{"compound": "ordered Sr2.5Ca0.5AlO4F", "space_group": "Fmm2, No. 42", "method": "r2SCAN", "average Bader volume of Sr [Å3]": 15.8, "average Bader volume of Ca [Å3]": 11.6, "average Bader volume of Al [Å3]": 3.5, "average Bader volume of O [Å3]": 15.6, "average Bader volume of F [Å3]": 12.7}
{"compound": "VMgBaF7", "space_group": "P2_1/c, No. 14", "method": "r2SCAN+U", "elastic stiffness C11 [GPa]": 89.0, "elastic stiffness C12 [GPa]": 46.9, "elastic stiffness C13 [GPa]": 41.5, "elastic stiffness C22 [GPa]": 99.3, "elastic stiffness C23 [GPa]": 36.8, "elastic stiffness C33 [GPa]": 126}
{"compound": "BiIn3Mg4", "space_group": "Pmma, No. 51", "method": "r2SCAN", "CIELAB lightness": 90, "CIELAB red-green coordinate a*": 1, "yellowness (b*)": -3, "CIELAB chroma": 3}
{"compound": "C12H23NO6", "space_group": "P1, No. 1", "method": "r2SCAN+rVV10", "B/G": 2.21, "longitudinal wave speed cL [km/s]": 3.90, "shear wave velocity [km/s]": 2.07, "mean sound velocity vm [km/s]": 2.32, "θ_Debye [K]": 340, "minimum lattice thermal conductivity κ_min [W/(m·K)]": 1.1}
{"compound": "MnK6F8", "space_group": "Fm-3m, No. 225", "method": "r2SCAN+U shifted to the HSE06 gap", "static index of refraction (electronic only)": 1.39, "ion-clamped dielectric constant": 1.92, "n at 589 nm": 1.39, "νd": 84, "direct-transition absorption onset at α = 1 × 10⁴ cm⁻¹ [eV]": 5.56, "calculated excess of the optical onset over the energy gap [eV]": 1.02}
{"compound": "C4H10ClNO3", "space_group": "P21", "method": "r2SCAN + SOC", "magnitude of the valence-band spin splitting [meV]": 4, "conduction-band spin splitting [meV]": 0.00}
{"compound": "LaAsS3", "space_group": "Pna2_1, No. 33", "method": "HSE06", "calculated smallest direct band-gap energy Eg,dir [eV]": 1.84, "calculated energy gap including spin-orbit interaction [eV]": 1.78}
{"compound": "Mn4NbMg", "space_group": "F-43m, No. 216", "method": "r2SCAN", "bulk modulus B [GPa]": 62}